Computed values

TASK run on WLi2S4 (P-42c, tetragonal) finished: calculated excess of the least direct gap over the band gap in TASK = 0.25 eV
TASK run on LiCs2AsO4 (I-4, tetragonal) finished: calculated excess of the least direct gap over the band gap in TASK = 0.00 eV
TASK run on AlLu3O6 (Cmc2_1, orthorhombic) finished: calculated excess of the least direct gap over the band gap in TASK = 0.08 eV
TASK run on mercuric molybdate (C2/c, monoclinic) finished: calculated excess of the least direct gap over the band gap in TASK = 0.27 eV